Relaxed structures from a DFT study of Ru(EtCp)2 adsorbed on chlorinated rutile TiO2(110), with 2.6 terminal Cl and 2.6 bridging Cl per nm²

They can include metastable forms and reference structures, such as a clean host or a free molecule. Learned potentials proposed many of the starting structures, and made any amorphous part.

A slab (C14Cl6H30O75RuTi36), relaxed in r2SCAN+rVV10 with the first 54 atoms held:
162
Lattice="10.9719 0 0 3.3121 10.4601 0 0 0 35" pbc="T T F"
H 0.694 0.504 5
H 3.074 2.247 5
H 5.455 3.991 5
H 7.835 5.734 5
H 10.216 7.477 5
H 12.597 9.221 5
H 6.2 1.511 5.433
O 2.484 1.582 5.391
O 4.865 3.325 5.391
H 8.581 3.255 5.433
H 10.962 4.998 5.433
O 7.245 5.068 5.391
H 2.371 6.741 5.433
O 9.626 6.812 5.391
H 4.751 8.485 5.433
O 12.007 8.555 5.391
H 7.132 10.228 5.433
O 3.415 10.299 5.391
O 6.676 0.872 6.001
O 9.057 2.615 6.001
O 11.438 4.358 6.001
O 2.846 6.102 6.001
O 5.227 7.845 6.001
O 7.608 9.588 6.001
Ti 0 0 7.27
Ti 5.486 0 7.27
O 9.032 0.152 7.27
O 4.321 1.591 7.27
Ti 2.381 1.743 7.27
Ti 7.867 1.743 7.27
O 11.413 1.895 7.27
O 6.701 3.335 7.27
Ti 4.761 3.487 7.27
Ti 10.247 3.487 7.27
O 2.821 3.639 7.27
O 9.082 5.078 7.27
Ti 1.656 5.23 7.27
Ti 7.142 5.23 7.27
O 5.202 5.382 7.27
O 11.463 6.821 7.27
Ti 4.037 6.973 7.27
Ti 9.523 6.973 7.27
O 7.583 7.125 7.27
O 2.871 8.565 7.27
Ti 6.417 8.717 7.27
Ti 11.903 8.717 7.27
O 9.963 8.869 7.27
O 5.252 10.308 7.27
O 6.676 0.872 8.538
O 9.057 2.615 8.538
O 11.438 4.358 8.538
O 2.846 6.102 8.538
O 5.227 7.845 8.538
O 7.608 9.588 8.538
O 2.413 1.744 9.303
O 4.759 3.456 9.296
O 7.163 5.22 9.276
O 9.553 6.976 9.293
O 11.908 8.705 9.288
O 3.336 10.459 9.276
Ti 5.907 4.311 10.441
Ti 13.103 9.572 10.385
O 8.627 0.711 10.536
Ti 1.287 0.922 10.49
O 10.997 2.454 10.538
Ti 9.071 2.623 10.544
O 7.136 2.752 10.541
O 2.416 4.203 10.543
O 9.505 4.492 10.54
O 4.8 5.946 10.525
Ti 2.857 6.098 10.549
Ti 8.365 6.124 10.469
O 11.894 6.247 10.534
O 7.182 7.689 10.531
O 3.298 7.993 10.53
O 9.566 9.439 10.548
Ti 7.611 9.591 10.52
O 5.687 9.732 10.537
Ti 6.695 0.853 10.564
O 4.763 1.011 10.568
Ti 11.463 4.348 10.585
Ti 5.234 7.834 10.638
Ti 10.684 7.794 10.632
Ti 3.595 2.618 10.729
O 2.378 1.721 11.849
O 4.798 3.498 11.836
O 7.167 5.211 11.763
O 9.534 6.963 11.824
O 11.931 8.714 11.839
O 14.279 10.447 11.785
O 11.464 4.366 12.501
O 2.847 6.106 12.493
O 5.228 7.845 12.533
O 7.613 9.579 12.5
O 6.712 0.878 12.578
O 9.065 2.595 12.565
Ti 7.16 5.223 13.528
Ti 3.324 10.454 13.554
Ti 7.893 1.753 13.679
Ti 11.912 8.709 13.676
O 11.401 1.865 13.837
O 6.741 3.346 13.834
Ti 10.403 3.583 13.85
O 9.081 5.078 13.814
O 5.26 5.393 13.773
Ti 3.945 6.896 13.796
O 7.574 7.089 13.782
Ti 6.471 8.745 13.793
O 5.217 10.275 13.823
O 9.054 0.152 13.873
O 4.334 1.602 13.872
O 2.848 3.595 13.861
O 11.465 6.857 13.905
O 2.886 8.582 13.855
O 9.991 8.867 13.854
Ti 8.691 10.395 13.877
Ti 2.379 1.728 14.033
Ti 4.787 3.51 14.005
Ti 1.7 5.229 13.953
Ti 9.514 6.961 14.012
O 11.475 4.374 15.033
O 2.9 6.069 15.008
O 7.587 9.56 14.99
Cl 9.078 2.71 15.648
Cl 5.296 7.779 15.643
Cl 6.648 0.835 15.656
H 11.158 9.039 15.971
Cl 4.89 3.705 16.228
Cl 9.313 6.926 16.243
Cl 2.248 1.597 16.253
C 12.132 8.821 16.4
H 9.788 0.393 16.53
C 13.11 9.804 16.789
H 11.966 6.644 16.922
C 12.5 7.576 17.015
C 3.103 9.149 17.606
H 4.009 6.094 17.68
C 2.737 7.771 17.745
H 3.973 9.619 18.039
C 3.502 6.695 18.444
Ru 12.102 9.05 18.556
H 6.328 0.148 18.72
H 2.795 6.015 18.929
H 5.299 7.797 18.957
H 11.354 5.826 19.253
H 9.501 7.981 19.277
C 10.33 10.057 19.34
C 4.521 7.211 19.45
C 10.257 8.661 19.639
H 8.511 1.149 19.945
C 8.172 0.126 19.988
H 5.009 6.383 19.964
H 4.044 7.849 20.198
H 9.959 5.848 20.329
C 11.049 5.809 20.301
C 11.367 8.315 20.477
H 11.356 4.855 20.732
C 12.125 9.515 20.682
H 12.752 6.851 21.128
C 11.666 6.973 21.068
H 13.03 9.59 21.267
H 11.303 6.959 22.103

A slab (C14Cl6H30O75RuTi36), relaxed in r2SCAN+rVV10 with the first 54 atoms held:
162
Lattice="10.9719 0 0 3.3121 10.4601 0 0 0 35" pbc="T T F"
H 0.694 0.504 5
H 3.074 2.247 5
H 5.455 3.991 5
H 7.835 5.734 5
H 10.216 7.477 5
H 12.597 9.221 5
H 6.2 1.511 5.433
O 2.484 1.582 5.391
O 4.865 3.325 5.391
H 8.581 3.255 5.433
H 10.962 4.998 5.433
O 7.245 5.068 5.391
H 2.371 6.741 5.433
O 9.626 6.812 5.391
H 4.751 8.485 5.433
O 12.007 8.555 5.391
H 7.132 10.228 5.433
O 3.415 10.299 5.391
O 6.676 0.872 6.001
O 9.057 2.615 6.001
O 11.438 4.358 6.001
O 2.846 6.102 6.001
O 5.227 7.845 6.001
O 7.608 9.588 6.001
Ti 0 0 7.27
Ti 5.486 0 7.27
O 9.032 0.152 7.27
O 4.321 1.591 7.27
Ti 2.381 1.743 7.27
Ti 7.867 1.743 7.27
O 11.413 1.895 7.27
O 6.701 3.335 7.27
Ti 4.761 3.487 7.27
Ti 10.247 3.487 7.27
O 2.821 3.639 7.27
O 9.082 5.078 7.27
Ti 1.656 5.23 7.27
Ti 7.142 5.23 7.27
O 5.202 5.382 7.27
O 11.463 6.821 7.27
Ti 4.037 6.973 7.27
Ti 9.523 6.973 7.27
O 7.583 7.125 7.27
O 2.871 8.565 7.27
Ti 6.417 8.717 7.27
Ti 11.903 8.717 7.27
O 9.963 8.869 7.27
O 5.252 10.308 7.27
O 6.676 0.872 8.538
O 9.057 2.615 8.538
O 11.438 4.358 8.538
O 2.846 6.102 8.538
O 5.227 7.845 8.538
O 7.608 9.588 8.538
O 0.033 0.003 9.275
O 2.416 1.743 9.31
O 4.759 3.453 9.302
O 7.163 5.217 9.282
O 9.545 6.968 9.293
O 11.909 8.702 9.283
Ti 5.906 4.307 10.446
Ti 13.113 9.576 10.366
O 8.629 0.708 10.53
Ti 1.293 0.926 10.499
O 10.999 2.452 10.539
Ti 9.071 2.62 10.54
O 7.138 2.751 10.546
O 2.418 4.203 10.545
O 9.503 4.489 10.545
O 4.801 5.947 10.528
Ti 2.859 6.096 10.548
Ti 8.355 6.113 10.482
O 11.894 6.248 10.534
O 7.182 7.687 10.535
O 3.298 7.994 10.531
O 9.566 9.436 10.544
Ti 7.61 9.59 10.521
O 5.689 9.732 10.544
Ti 6.697 0.849 10.557
O 4.764 1.008 10.576
Ti 11.465 4.345 10.581
Ti 5.235 7.833 10.645
Ti 10.671 7.78 10.599
Ti 3.6 2.619 10.733
O 4.8 3.499 11.843
O 7.161 5.215 11.774
O 9.536 6.964 11.821
O 11.927 8.721 11.81
O 3.305 10.442 11.787
O 2.382 1.722 11.857
O 11.468 4.363 12.499
O 2.856 6.103 12.496
O 5.23 7.844 12.543
O 7.615 9.568 12.511
O 6.717 0.869 12.58
O 9.069 2.582 12.567
Ti 7.162 5.221 13.543
Ti 11.902 8.726 13.604
Ti 3.334 10.443 13.556
Ti 7.889 1.753 13.682
O 11.405 1.858 13.84
O 6.744 3.341 13.844
Ti 10.406 3.576 13.845
O 9.083 5.071 13.804
O 5.262 5.392 13.797
Ti 3.941 6.9 13.808
O 7.576 7.082 13.815
Ti 6.481 8.727 13.816
O 5.222 10.275 13.83
O 9.056 0.136 13.887
O 4.344 1.597 13.885
O 2.856 3.596 13.869
O 11.479 6.863 13.889
O 2.869 8.578 13.858
O 10 8.858 13.858
Ti 8.689 10.396 13.879
Ti 2.379 1.725 14.036
Ti 4.785 3.513 14.025
Ti 1.698 5.231 13.954
Ti 9.541 6.951 14.007
O 11.477 4.369 15.029
O 2.883 6.085 15.015
O 7.594 9.556 15.003
Cl 9.086 2.704 15.65
Cl 6.693 0.786 15.654
Cl 5.251 7.814 15.665
Cl 4.897 3.693 16.246
Cl 9.395 6.888 16.235
H 9.724 0.304 16.341
Cl 2.26 1.618 16.256
H 11.604 8.438 16.264
C 12.498 8.637 16.845
C 13.238 9.864 16.902
H 2.209 5.677 17.315
H 9.096 9.549 17.526
H 11.577 6.199 17.77
C 13.049 7.722 17.806
C 3.271 9.717 17.905
C 12.633 6.303 18.029
H 0.682 0.007 18.187
H 6.824 9.9 18.436
C 3.151 8.408 18.459
H 7.277 1.45 18.572
C 8.933 9.439 18.6
H 4.522 0.846 18.771
H 8.759 8.375 18.774
Ru 12.266 9.529 18.809
C 7.696 10.247 18.996
H 3.77 8.001 19.243
C 7.523 0.655 19.26
C 1.915 5.792 19.441
C 10.154 9.857 19.356
H 1.551 4.769 19.545
H 2.981 5.784 19.677
H 7.485 10.152 20.064
C 8.578 0.677 20.224
H 12.383 6.418 20.18
H 9.268 1.489 20.39
C 10.806 9.107 20.386
H 10.523 8.113 20.699
C 11.876 9.889 20.92
H 12.549 9.593 21.71

A slab (C14Cl6H30O75RuTi36), relaxed in r2SCAN+rVV10 with the first 54 atoms held:
162
Lattice="10.9719 0 0 3.3121 10.4601 0 0 0 35" pbc="T T F"
H 0.694 0.504 5
H 3.074 2.247 5
H 5.455 3.991 5
H 7.835 5.734 5
H 10.216 7.477 5
H 12.597 9.221 5
H 6.2 1.511 5.433
O 2.484 1.582 5.391
O 4.865 3.325 5.391
H 8.581 3.255 5.433
H 10.962 4.998 5.433
O 7.245 5.068 5.391
H 2.371 6.741 5.433
O 9.626 6.812 5.391
H 4.751 8.485 5.433
O 12.007 8.555 5.391
H 7.132 10.228 5.433
O 3.415 10.299 5.391
O 6.676 0.872 6.001
O 9.057 2.615 6.001
O 11.438 4.358 6.001
O 2.846 6.102 6.001
O 5.227 7.845 6.001
O 7.608 9.588 6.001
Ti 0 0 7.27
Ti 5.486 0 7.27
O 9.032 0.152 7.27
O 4.321 1.591 7.27
Ti 2.381 1.743 7.27
Ti 7.867 1.743 7.27
O 11.413 1.895 7.27
O 6.701 3.335 7.27
Ti 4.761 3.487 7.27
Ti 10.247 3.487 7.27
O 2.821 3.639 7.27
O 9.082 5.078 7.27
Ti 1.656 5.23 7.27
Ti 7.142 5.23 7.27
O 5.202 5.382 7.27
O 11.463 6.821 7.27
Ti 4.037 6.973 7.27
Ti 9.523 6.973 7.27
O 7.583 7.125 7.27
O 2.871 8.565 7.27
Ti 6.417 8.717 7.27
Ti 11.903 8.717 7.27
O 9.963 8.869 7.27
O 5.252 10.308 7.27
O 6.676 0.872 8.538
O 9.057 2.615 8.538
O 11.438 4.358 8.538
O 2.846 6.102 8.538
O 5.227 7.845 8.538
O 7.608 9.588 8.538
O 0.032 0.003 9.274
O 2.416 1.744 9.308
O 4.76 3.454 9.301
O 7.164 5.218 9.282
O 9.546 6.971 9.293
O 11.908 8.701 9.283
Ti 5.908 4.309 10.443
Ti 13.109 9.576 10.365
O 8.629 0.71 10.529
Ti 1.293 0.924 10.495
O 11 2.453 10.541
Ti 9.07 2.621 10.541
O 7.137 2.752 10.547
O 2.417 4.203 10.547
O 9.504 4.49 10.544
O 4.8 5.946 10.527
Ti 2.857 6.096 10.549
Ti 8.358 6.116 10.483
O 11.895 6.248 10.535
O 7.181 7.686 10.535
O 3.296 7.993 10.531
O 9.566 9.436 10.543
Ti 7.612 9.59 10.518
O 5.687 9.732 10.542
Ti 6.697 0.849 10.563
O 4.765 1.009 10.573
Ti 11.463 4.345 10.587
Ti 5.234 7.833 10.639
Ti 10.672 7.78 10.605
Ti 3.601 2.62 10.731
O 4.8 3.501 11.841
O 7.163 5.216 11.774
O 9.539 6.96 11.822
O 11.925 8.727 11.813
O 14.276 10.442 11.783
O 2.384 1.718 11.854
O 11.464 4.366 12.504
O 2.852 6.105 12.501
O 5.223 7.841 12.54
O 7.617 9.57 12.504
O 6.718 0.867 12.58
O 9.068 2.587 12.567
Ti 7.159 5.229 13.542
Ti 11.884 8.751 13.611
Ti 3.327 10.456 13.551
Ti 7.883 1.764 13.685
O 11.412 1.861 13.83
O 6.747 3.348 13.844
O 9.081 5.067 13.818
O 5.259 5.394 13.788
Ti 3.929 6.913 13.807
O 7.589 7.085 13.814
Ti 6.484 8.735 13.789
O 5.215 10.266 13.826
O 9.057 0.143 13.881
O 4.342 1.603 13.867
O 2.851 3.598 13.87
Ti 10.405 3.573 13.851
O 11.482 6.871 13.893
O 2.867 8.585 13.881
O 9.992 8.858 13.864
Ti 8.691 10.403 13.892
Ti 2.39 1.721 14.021
Ti 4.78 3.524 14.014
Ti 1.694 5.237 13.963
Ti 9.545 6.942 14.027
O 11.475 4.368 15.037
O 2.877 6.093 15.026
O 7.582 9.561 14.994
Cl 9.106 2.651 15.643
Cl 6.661 0.813 15.651
Cl 5.292 7.771 15.652
H 12.127 8.183 15.961
Cl 2.286 1.584 16.243
Cl 4.891 3.701 16.236
Cl 9.433 6.864 16.256
H 3.491 9.506 16.482
C 12.308 8.901 16.755
C 13.552 9.546 17.062
H 1.689 5.316 17.598
H 10.94 2.372 17.81
H 4.222 6.17 17.759
C 11.393 9.175 17.821
H 10.372 8.836 17.88
C 13.413 10.211 18.322
C 2.12 5.854 18.43
C 3.468 6.315 18.516
H 5.49 8.665 18.512
Ru 13.087 8.033 18.564
H 1.147 0.325 18.654
H 6.259 7.09 18.677
C 12.078 9.973 18.781
C 10.882 2.083 18.859
C 11.126 0.581 19.028
H 9.895 2.363 19.232
C 5.921 7.967 19.231
H 11.632 2.657 19.408
C 12.414 6.251 19.622
H 6.798 8.436 19.678
H 11.66 10.345 19.705
C 3.639 6.997 19.764
H 11.378 6.06 19.855
H 0.141 0.328 20.093
C 4.903 7.593 20.301
C 2.376 6.958 20.441
H 4.649 8.471 20.902
H 5.354 6.873 20.996
H 13.144 7.386 21.411

A slab (C14Cl6H30O75RuTi36), relaxed in r2SCAN+rVV10 with the first 54 atoms held:
162
Lattice="10.9719 0 0 3.3121 10.4601 0 0 0 35" pbc="T T F"
H 0.694 0.504 5
H 3.074 2.247 5
H 5.455 3.991 5
H 7.835 5.734 5
H 10.216 7.477 5
H 12.597 9.221 5
H 6.2 1.511 5.433
O 2.484 1.582 5.391
O 4.865 3.325 5.391
H 8.581 3.255 5.433
H 10.962 4.998 5.433
O 7.245 5.068 5.391
H 2.371 6.741 5.433
O 9.626 6.812 5.391
H 4.751 8.485 5.433
O 12.007 8.555 5.391
H 7.132 10.228 5.433
O 3.415 10.299 5.391
O 6.676 0.872 6.001
O 9.057 2.615 6.001
O 11.438 4.358 6.001
O 2.846 6.102 6.001
O 5.227 7.845 6.001
O 7.608 9.588 6.001
Ti 0 0 7.27
Ti 5.486 0 7.27
O 9.032 0.152 7.27
O 4.321 1.591 7.27
Ti 2.381 1.743 7.27
Ti 7.867 1.743 7.27
O 11.413 1.895 7.27
O 6.701 3.335 7.27
Ti 4.761 3.487 7.27
Ti 10.247 3.487 7.27
O 2.821 3.639 7.27
O 9.082 5.078 7.27
Ti 1.656 5.23 7.27
Ti 7.142 5.23 7.27
O 5.202 5.382 7.27
O 11.463 6.821 7.27
Ti 4.037 6.973 7.27
Ti 9.523 6.973 7.27
O 7.583 7.125 7.27
O 2.871 8.565 7.27
Ti 6.417 8.717 7.27
Ti 11.903 8.717 7.27
O 9.963 8.869 7.27
O 5.252 10.308 7.27
O 6.676 0.872 8.538
O 9.057 2.615 8.538
O 11.438 4.358 8.538
O 2.846 6.102 8.538
O 5.227 7.845 8.538
O 7.608 9.588 8.538
O 0.03 0.002 9.277
O 2.414 1.743 9.309
O 4.758 3.454 9.3
O 7.163 5.219 9.281
O 9.547 6.971 9.293
O 11.909 8.704 9.286
Ti 5.905 4.309 10.443
Ti 13.11 9.577 10.372
O 8.628 0.709 10.533
Ti 1.291 0.926 10.498
O 10.999 2.453 10.539
Ti 9.07 2.622 10.54
O 7.137 2.751 10.544
O 2.417 4.204 10.546
O 9.503 4.491 10.543
O 4.8 5.947 10.528
Ti 2.857 6.098 10.549
Ti 8.357 6.116 10.479
O 11.894 6.248 10.532
O 7.181 7.687 10.536
O 3.297 7.993 10.53
O 9.566 9.437 10.545
Ti 7.61 9.591 10.52
O 5.688 9.732 10.542
Ti 6.696 0.851 10.558
O 4.763 1.009 10.572
Ti 11.464 4.347 10.579
Ti 5.234 7.834 10.643
Ti 10.673 7.784 10.606
Ti 3.598 2.62 10.732
O 4.8 3.498 11.84
O 7.162 5.212 11.769
O 9.537 6.965 11.823
O 11.928 8.717 11.822
O 3.307 10.441 11.79
O 2.381 1.721 11.857
O 11.466 4.367 12.497
O 2.851 6.109 12.498
O 5.222 7.849 12.541
O 7.615 9.574 12.507
O 6.714 0.872 12.578
O 9.069 2.586 12.565
Ti 7.16 5.225 13.536
Ti 11.902 8.723 13.623
Ti 3.33 10.447 13.56
Ti 7.888 1.754 13.679
O 11.402 1.86 13.84
O 6.742 3.344 13.837
Ti 10.403 3.579 13.84
O 9.082 5.075 13.803
O 5.26 5.393 13.787
Ti 3.939 6.902 13.813
O 7.574 7.087 13.793
Ti 6.479 8.732 13.804
O 5.22 10.276 13.834
O 9.053 0.142 13.881
O 4.34 1.6 13.882
O 2.854 3.597 13.864
O 11.473 6.863 13.907
O 2.87 8.581 13.873
O 9.998 8.862 13.866
Ti 8.688 10.398 13.882
Ti 2.379 1.727 14.035
Ti 4.787 3.515 14.017
Ti 1.701 5.23 13.951
Ti 9.533 6.954 14.01
O 11.478 4.366 15.025
O 2.884 6.08 15.019
O 7.59 9.558 14.998
Cl 9.079 2.719 15.646
Cl 6.685 0.805 15.653
Cl 5.277 7.79 15.655
Cl 4.902 3.699 16.238
Cl 9.331 6.892 16.235
Cl 2.263 1.626 16.258
H 11.316 8.678 16.326
H 9.674 0.362 16.366
C 12.289 8.728 16.803
C 13.157 9.872 16.848
H 12.147 5.832 16.915
H 8.989 9.542 17.51
C 12.85 7.697 17.634
C 3.28 9.551 17.704
C 12.286 6.329 17.878
H 4.111 10.199 17.935
C 3.088 8.222 18.184
H 7.493 8.944 18.21
H 3.172 5.308 18.326
H 11.283 6.42 18.303
C 8.399 9.514 18.425
H 4.789 0.077 18.667
C 2.185 5.456 18.769
H 3.753 7.694 18.849
Ru 12.393 9.489 18.841
H 7.01 1.093 18.863
H 1.731 4.473 18.897
H 9.404 7.829 19.322
C 7.553 0.436 19.525
C 9.184 8.875 19.561
H 2.316 5.9 19.759
C 10.462 9.576 19.909
H 9.356 1.652 20.059
C 8.797 0.735 20.162
H 8.563 8.849 20.465
C 11.479 9.063 20.776
C 12.491 10.059 20.939
H 11.475 8.083 21.23
H 13.384 9.967 21.538

A slab (C14Cl6H30O75RuTi36), relaxed in r2SCAN+rVV10 with the first 54 atoms held:
162
Lattice="10.9719 0 0 3.3121 10.4601 0 0 0 35" pbc="T T F"
H 0.694 0.504 5
H 3.074 2.247 5
H 5.455 3.991 5
H 7.835 5.734 5
H 10.216 7.477 5
H 12.597 9.221 5
H 6.2 1.511 5.433
O 2.484 1.582 5.391
O 4.865 3.325 5.391
H 8.581 3.255 5.433
H 10.962 4.998 5.433
O 7.245 5.068 5.391
H 2.371 6.741 5.433
O 9.626 6.812 5.391
H 4.751 8.485 5.433
O 12.007 8.555 5.391
H 7.132 10.228 5.433
O 3.415 10.299 5.391
O 6.676 0.872 6.001
O 9.057 2.615 6.001
O 11.438 4.358 6.001
O 2.846 6.102 6.001
O 5.227 7.845 6.001
O 7.608 9.588 6.001
Ti 0 0 7.27
Ti 5.486 0 7.27
O 9.032 0.152 7.27
O 4.321 1.591 7.27
Ti 2.381 1.743 7.27
Ti 7.867 1.743 7.27
O 11.413 1.895 7.27
O 6.701 3.335 7.27
Ti 4.761 3.487 7.27
Ti 10.247 3.487 7.27
O 2.821 3.639 7.27
O 9.082 5.078 7.27
Ti 1.656 5.23 7.27
Ti 7.142 5.23 7.27
O 5.202 5.382 7.27
O 11.463 6.821 7.27
Ti 4.037 6.973 7.27
Ti 9.523 6.973 7.27
O 7.583 7.125 7.27
O 2.871 8.565 7.27
Ti 6.417 8.717 7.27
Ti 11.903 8.717 7.27
O 9.963 8.869 7.27
O 5.252 10.308 7.27
O 6.676 0.872 8.538
O 9.057 2.615 8.538
O 11.438 4.358 8.538
O 2.846 6.102 8.538
O 5.227 7.845 8.538
O 7.608 9.588 8.538
O 2.421 1.753 9.312
O 4.775 3.472 9.323
O 7.157 5.224 9.321
O 9.536 6.971 9.322
O 11.89 8.698 9.307
O 3.331 10.458 9.288
Ti 1.239 0.895 10.406
Ti 13.078 9.567 10.398
O 8.631 0.711 10.547
Ti 6.688 0.859 10.538
Ti 9.07 2.619 10.513
O 2.414 4.199 10.548
Ti 5.944 4.339 10.511
Ti 2.848 6.102 10.509
Ti 8.352 6.11 10.503
O 11.89 6.252 10.543
O 3.292 7.999 10.542
Ti 7.607 9.592 10.495
O 5.677 9.743 10.538
O 4.756 1.016 10.578
O 11.008 2.451 10.555
Ti 3.654 2.668 10.604
O 7.138 2.758 10.57
Ti 11.455 4.354 10.558
O 9.501 4.492 10.569
O 4.803 5.954 10.565
O 7.172 7.69 10.563
Ti 5.23 7.84 10.583
Ti 10.66 7.791 10.583
O 9.56 9.439 10.575
O 0.01 0 11.822
O 2.384 1.714 11.844
O 7.163 5.207 11.832
O 11.937 8.729 11.826
O 4.777 3.486 11.878
O 9.539 6.965 11.881
O 11.451 4.369 12.538
O 2.84 6.105 12.516
O 7.583 9.589 12.54
O 6.718 0.891 12.629
O 9.073 2.585 12.628
O 5.204 7.884 12.592
Ti 0.011 0.007 13.58
Ti 2.398 1.74 13.623
Ti 7.152 5.226 13.602
Ti 11.891 8.745 13.598
Ti 7.886 1.76 13.717
O 5.239 5.382 13.836
Ti 3.935 6.902 13.751
O 7.566 7.089 13.842
Ti 6.471 8.738 13.805
O 4.305 1.592 13.916
O 11.446 1.879 13.925
O 6.72 3.35 13.931
O 2.818 3.589 13.893
Ti 10.405 3.595 13.862
O 9.068 5.08 13.875
O 11.48 6.897 13.937
Ti 9.533 6.963 13.931
O 2.863 8.599 13.92
O 9.997 8.884 13.861
Ti 8.685 10.382 13.905
O 9.067 0.138 13.963
Ti 4.769 3.506 13.998
Ti 1.688 5.246 13.983
O 5.218 10.326 13.969
O 2.866 6.122 15.032
O 7.589 9.557 15.027
O 11.468 4.399 15.074
Cl 6.651 0.795 15.715
Cl 9.112 2.662 15.713
Cl 5.287 7.755 15.708
H 3.02 8.836 16.159
Cl 4.712 3.623 16.289
Cl 9.411 6.993 16.264
H 0.914 1.624 16.454
H 11.316 8.608 16.655
H 11.924 6.411 16.916
C 13.448 9.316 16.958
H 3.595 6.158 17.244
C 12.045 9.169 17.226
C 1.276 1.566 17.482
H 2.32 1.883 17.502
H 5.093 9.922 17.474
C 12.443 6.413 17.863
C 1.145 0.144 18.043
C 2.88 6.258 18.046
C 14.022 10.122 17.97
H 11.66 2.284 18.06
H 5.693 5.887 18.277
C 11.73 9.914 18.404
Ru 13.175 8.244 18.849
C 9.617 0.017 18.865
H 10.753 10.006 18.851
H 5.612 7.502 18.993
H 1.476 0.117 19.084
C 11.817 6.5 19.149
C 5.658 6.435 19.219
H 10.759 6.629 19.324
C 3.149 6.263 19.428
H 9.732 0.591 19.77
H 6.588 6.24 19.752
C 4.466 6.022 20.072
C 12.839 6.447 20.11
H 4.508 4.945 20.281
Cl 3.36 8.927 20.85
H 4.484 6.529 21.039
H 12.718 6.543 21.178

A slab (C14Cl6H30O75RuTi36), relaxed in r2SCAN+rVV10 with the first 54 atoms held:
162
Lattice="10.9719 0 0 3.3121 10.4601 0 0 0 35" pbc="T T F"
H 0.694 0.504 5
H 3.074 2.247 5
H 5.455 3.991 5
H 7.835 5.734 5
H 10.216 7.477 5
H 12.597 9.221 5
H 6.2 1.511 5.433
O 2.484 1.582 5.391
O 4.865 3.325 5.391
H 8.581 3.255 5.433
H 10.962 4.998 5.433
O 7.245 5.068 5.391
H 2.371 6.741 5.433
O 9.626 6.812 5.391
H 4.751 8.485 5.433
O 12.007 8.555 5.391
H 7.132 10.228 5.433
O 3.415 10.299 5.391
O 6.676 0.872 6.001
O 9.057 2.615 6.001
O 11.438 4.358 6.001
O 2.846 6.102 6.001
O 5.227 7.845 6.001
O 7.608 9.588 6.001
Ti 0 0 7.27
Ti 5.486 0 7.27
O 9.032 0.152 7.27
O 4.321 1.591 7.27
Ti 2.381 1.743 7.27
Ti 7.867 1.743 7.27
O 11.413 1.895 7.27
O 6.701 3.335 7.27
Ti 4.761 3.487 7.27
Ti 10.247 3.487 7.27
O 2.821 3.639 7.27
O 9.082 5.078 7.27
Ti 1.656 5.23 7.27
Ti 7.142 5.23 7.27
O 5.202 5.382 7.27
O 11.463 6.821 7.27
Ti 4.037 6.973 7.27
Ti 9.523 6.973 7.27
O 7.583 7.125 7.27
O 2.871 8.565 7.27
Ti 6.417 8.717 7.27
Ti 11.903 8.717 7.27
O 9.963 8.869 7.27
O 5.252 10.308 7.27
O 6.676 0.872 8.538
O 9.057 2.615 8.538
O 11.438 4.358 8.538
O 2.846 6.102 8.538
O 5.227 7.845 8.538
O 7.608 9.588 8.538
O 0.031 0.002 9.274
O 2.415 1.744 9.307
O 4.76 3.454 9.3
O 7.163 5.218 9.281
O 9.547 6.971 9.292
O 11.909 8.702 9.283
Ti 5.909 4.308 10.444
Ti 13.11 9.575 10.369
O 8.629 0.71 10.53
Ti 1.292 0.924 10.496
O 11 2.453 10.54
Ti 9.071 2.62 10.543
O 7.137 2.752 10.545
O 2.417 4.202 10.545
O 9.504 4.49 10.543
O 4.801 5.946 10.526
Ti 2.858 6.095 10.547
Ti 8.36 6.117 10.481
O 11.896 6.248 10.535
O 7.181 7.687 10.533
O 3.297 7.992 10.534
O 9.565 9.437 10.544
Ti 7.61 9.591 10.52
O 5.687 9.731 10.541
Ti 6.697 0.849 10.563
O 4.764 1.009 10.572
Ti 11.463 4.346 10.588
Ti 5.236 7.831 10.64
Ti 10.674 7.783 10.608
Ti 3.599 2.619 10.731
O 4.799 3.499 11.841
O 7.164 5.216 11.774
O 9.538 6.96 11.821
O 11.922 8.726 11.814
O 14.278 10.446 11.783
O 2.383 1.718 11.854
O 11.464 4.366 12.502
O 2.856 6.096 12.498
O 5.23 7.839 12.541
O 7.613 9.569 12.504
O 6.715 0.873 12.577
O 9.067 2.592 12.566
Ti 7.159 5.23 13.542
Ti 11.886 8.747 13.618
Ti 3.323 10.456 13.553
Ti 7.884 1.764 13.684
O 11.412 1.863 13.827
O 6.747 3.348 13.846
O 9.081 5.07 13.823
O 5.258 5.391 13.788
Ti 3.931 6.91 13.8
O 7.589 7.085 13.815
O 2.873 8.578 13.846
Ti 6.481 8.736 13.799
O 5.213 10.265 13.835
O 9.054 0.145 13.865
O 4.337 1.601 13.871
O 2.852 3.598 13.873
Ti 10.402 3.575 13.852
O 11.48 6.868 13.887
O 9.992 8.861 13.858
Ti 8.689 10.402 13.883
Ti 2.384 1.722 14.031
Ti 4.781 3.52 14.014
Ti 1.696 5.234 13.959
Ti 9.544 6.946 14.024
O 11.476 4.371 15.034
O 2.873 6.099 15.023
O 7.586 9.562 14.995
Cl 6.663 0.816 15.641
Cl 9.113 2.655 15.646
Cl 5.298 7.761 15.656
H 12.292 8.045 15.963
Cl 4.892 3.695 16.24
H 3.557 9.617 16.159
Cl 2.26 1.597 16.252
Cl 9.443 6.895 16.255
C 12.43 8.908 16.61
C 13.622 9.701 16.742
H 12.203 5.397 17.406
H 3.884 6.106 17.589
C 11.542 9.282 17.669
H 10.561 8.87 17.843
C 10.142 0.093 17.872
H 10.869 0.807 18.229
H 6.667 1.554 18.504
C 12.151 5.397 18.498
C 3.508 6.565 18.492
Ru 13.369 8.439 18.491
C 12.174 10.297 18.454
H 8.148 2.499 18.622
H 11.598 3.305 18.582
H 2.362 3.59 18.726
H 11.151 5.754 18.763
C 1.379 3.97 19.012
C 2.203 6.34 19.041
C 7.495 1.815 19.166
H 5.191 7.886 19.151
C 4.195 7.505 19.317
C 8.26 0.566 19.611
H 7.085 2.346 20.026
H 1.3 3.927 20.1
C 13.073 7.146 20.222
H 10.901 10.353 20.152
H 9.055 0.847 20.308
C 3.323 7.866 20.389
H 12.206 7.208 20.863
H 3.546 8.565 21.181
